{"compound": "Co-Cu-In compound CoCuIn3", "space_group": "P3m1", "method": "PET-OMat-S (machine-learned potential)", "shear modulus (Hill average) [GPa]": 38.36, "Young's modulus (Hill average) [GPa]": 99.67, "elastic constant C11 [GPa]": 125.3, "elastic constant C12 [GPa]": 66.84, "elastic constant C13 [GPa]": 46.51, "elastic constant C33 [GPa]": 176.8}
{"compound": "palladium sulfide PdS", "space_group": "P42/mmc", "method": "DFT (PBE)", "shear modulus (Hill average) [GPa]": 20.52, "Young's modulus (Hill average) [GPa]": 57.56, "elastic constant C11 [GPa]": 137.2, "elastic constant C12 [GPa]": 45.30, "elastic constant C13 [GPa]": 91.36, "elastic constant C33 [GPa]": 215.8}
{"compound": "Cu4AlGa3O8", "space_group": "P-3m1", "method": "SevenNet-l3i5 (machine-learned potential)", "shear modulus (Hill average) [GPa]": 58.89, "Young's modulus (Hill average) [GPa]": 157.1, "elastic constant C11 [GPa]": 221.5, "elastic constant C12 [GPa]": 79.75, "elastic constant C13 [GPa]": 108.4, "elastic constant C33 [GPa]": 485.0}
{"compound": "Ti4NbN5", "space_group": "C2/m", "method": "SevenNet-l3i5 (machine-learned potential)", "shear modulus (Hill average) [GPa]": 132.2, "Young's modulus (Hill average) [GPa]": 346.9, "Poisson's ratio (Hill average)": 0.312, "longitudinal speed of sound in a polycrystal [km/s]": 9.013, "transverse speed of sound in a polycrystal [km/s]": 4.707, "elastic Debye temperature [K]": 731.0}
{"compound": "ZrGe2WO8", "space_group": "Cmm2", "method": "MACE-MPA-0 (machine-learned potential)", "shear modulus (Hill average) [GPa]": 94.17, "Young's modulus (Hill average) [GPa]": 240.5}
{"compound": "tin zinc oxide Sn2Zn3O5", "space_group": "Imm2", "method": "SevenNet-l3i5 (machine-learned potential)", "shear modulus (Hill average) [GPa]": 12.24, "Young's modulus (Hill average) [GPa]": 32.00, "Poisson's ratio (Hill average)": 0.307, "longitudinal speed of sound in a polycrystal [km/s]": 2.950, "transverse speed of sound in a polycrystal [km/s]": 1.557, "elastic Debye temperature [K]": 202.0}
{"compound": "TiSn3S5Se3", "space_group": "P3m1", "method": "PET-OMAD-S+D3(BJ) (machine-learned potential)", "shear modulus (Hill average) [GPa]": 26.65, "Young's modulus (Hill average) [GPa]": 67.05, "elastic constant C11 [GPa]": 123.3, "elastic constant C12 [GPa]": 35.91, "elastic constant C13 [GPa]": 19.93, "elastic constant C33 [GPa]": 54.88}
{"compound": "Pt2Pd2Si3Ge", "space_group": "Pm", "method": "PET-OMat-S (machine-learned potential)", "shear modulus (Hill average) [GPa]": 59.55, "Young's modulus (Hill average) [GPa]": 157.7, "Poisson's ratio (Hill average)": 0.325, "longitudinal speed of sound in a polycrystal [km/s]": 4.762, "transverse speed of sound in a polycrystal [km/s]": 2.427, "elastic Debye temperature [K]": 324.0}
{"compound": "niobium titanium silicide NbTi3Si4", "space_group": "Pmmm", "method": "PET-OMAD-S (machine-learned potential)", "shear modulus (Hill average) [GPa]": 50.38, "Young's modulus (Hill average) [GPa]": 134.8}
{"compound": "indium gallium sulfide InGaS2", "space_group": "P3m1", "method": "PET-OMat-S+D3(BJ) (machine-learned potential)", "shear modulus (Hill average) [GPa]": 19.79, "Young's modulus (Hill average) [GPa]": 49.38, "elastic constant C11 [GPa]": 90.04, "elastic constant C12 [GPa]": 26.12, "elastic constant C13 [GPa]": 10.64, "elastic constant C33 [GPa]": 42.96}
{"compound": "cesium tantalum niobium oxide Cs2TaNbO6", "space_group": "Fm-3m", "method": "DFT (PBEsol)", "shear modulus (Hill average) [GPa]": 122.0, "Young's modulus (Hill average) [GPa]": 300.6, "elastic constant C11 [GPa]": 366.0, "elastic constant C12 [GPa]": 96.94, "elastic constant C44 [GPa]": 114.4}
{"compound": "GeSi3", "space_group": "P-4m2", "method": "DFT (PBE)", "shear modulus (Hill average) [GPa]": 59.63, "Young's modulus (Hill average) [GPa]": 143.9, "elastic constant C11 [GPa]": 169.7, "elastic constant C12 [GPa]": 25.35, "elastic constant C13 [GPa]": 51.53}
{"compound": "BaAgBi", "space_group": "P63/mmc", "method": "DFT (PBEsol)", "shear modulus (Hill average) [GPa]": 24.80, "Young's modulus (Hill average) [GPa]": 61.55, "elastic constant C11 [GPa]": 94.10, "elastic constant C12 [GPa]": 35.81, "elastic constant C13 [GPa]": 20.96, "elastic constant C33 [GPa]": 44.05}
{"compound": "Cr-Fe-Co-Cu compound CrFeCo3Cu3", "space_group": "P-4m2", "method": "MACE-MPA-0 (machine-learned potential)", "shear modulus (Hill average) [GPa]": 73.90, "Young's modulus (Hill average) [GPa]": 191.2, "elastic constant C11 [GPa]": 203.6, "elastic constant C12 [GPa]": 117.3, "elastic constant C13 [GPa]": 131.8, "elastic constant C33 [GPa]": 225.3}
{"compound": "magnesium scandium gallium oxide MgScGaO4", "space_group": "Imma", "method": "DFT (PBEsol)", "shear modulus (Hill average) [GPa]": 71.41, "Young's modulus (Hill average) [GPa]": 186.7, "Poisson's ratio (Hill average)": 0.308, "longitudinal speed of sound in a polycrystal [km/s]": 7.723, "transverse speed of sound in a polycrystal [km/s]": 4.072}
{"compound": "Al2SbAs", "space_group": "P-4m2", "method": "SevenNet-0 (machine-learned potential)", "shear modulus (Hill average) [GPa]": 21.86, "Young's modulus (Hill average) [GPa]": 58.04, "elastic constant C11 [GPa]": 86.64, "elastic constant C12 [GPa]": 32.58, "elastic constant C13 [GPa]": 46.28, "elastic constant C33 [GPa]": 81.77}
{"compound": "lanthanum titanium tantalum oxide LaTi2TaO8", "space_group": "I-4m2", "method": "SevenNet-l3i5 (machine-learned potential)", "shear modulus (Hill average) [GPa]": 27.97, "Young's modulus (Hill average) [GPa]": 79.14, "elastic constant C11 [GPa]": 262.7, "elastic constant C12 [GPa]": 70.04, "elastic constant C13 [GPa]": 103.5, "elastic constant C33 [GPa]": 331.4}
{"compound": "Mn2STe", "space_group": "Cm", "method": "PET-OMat-S (machine-learned potential)", "shear modulus (Hill average) [GPa]": 10.77, "Young's modulus (Hill average) [GPa]": 29.41, "Poisson's ratio (Hill average)": 0.366, "longitudinal speed of sound in a polycrystal [km/s]": 3.484, "transverse speed of sound in a polycrystal [km/s]": 1.604, "elastic Debye temperature [K]": 179.9}
{"compound": "MgCuO2", "space_group": "Pmn21", "method": "MACE-MPA-0 (machine-learned potential)", "shear modulus (Hill average) [GPa]": 28.31, "Young's modulus (Hill average) [GPa]": 78.75}
{"compound": "Cu2NiSn", "space_group": "Pm", "method": "PET-OMat-S (machine-learned potential)", "shear modulus (Hill average) [GPa]": 43.47, "Young's modulus (Hill average) [GPa]": 116.9, "Poisson's ratio (Hill average)": 0.345, "longitudinal speed of sound in a polycrystal [km/s]": 4.482, "transverse speed of sound in a polycrystal [km/s]": 2.181, "elastic Debye temperature [K]": 303.9}
{"compound": "SnGe4Si7", "space_group": "Cm", "method": "GFN1-xTB (tight binding)", "shear modulus (Hill average) [GPa]": 35.89, "Young's modulus (Hill average) [GPa]": 93.31, "Poisson's ratio (Hill average)": 0.300, "Vickers hardness (empirical estimate) [GPa]": 5.419, "longitudinal speed of sound in a polycrystal [km/s]": 5.924, "transverse speed of sound in a polycrystal [km/s]": 3.167}
{"compound": "beta-HgS", "lab value": "C11 = 81.3 GPa (β, 300 K), C12 = 62.2 GPa (β, 300 K), C44 = 26.4 GPa (β, 300 K)", "method": "r2SCAN+rVV10", "shear modulus (Hill average) [GPa]": 13.29, "Young's modulus (Hill average) [GPa]": 37.18, "elastic constant C11 [GPa]": 70.35, "elastic constant C12 [GPa]": 56.81, "elastic constant C44 [GPa]": 20.82, "Poisson's ratio (Hill average)": 0.399}
{"compound": "K2Pb2PSb", "space_group": "P3m1", "method": "PET-MAD-S 1.6 (machine-learned potential)", "shear modulus (Hill average) [GPa]": 15.39, "Young's modulus (Hill average) [GPa]": 38.16, "elastic constant C11 [GPa]": 44.46, "elastic constant C12 [GPa]": 14.69, "elastic constant C13 [GPa]": 15.90, "elastic constant C33 [GPa]": 38.27}
{"compound": "cesium potassium magnesium selenide CsKMgSe2", "space_group": "P-4m2", "method": "DFT (PBEsol)", "shear modulus (Hill average) [GPa]": 8.76, "Young's modulus (Hill average) [GPa]": 23.57, "elastic constant C11 [GPa]": 34.48, "elastic constant C12 [GPa]": 22.37, "elastic constant C13 [GPa]": 17.29}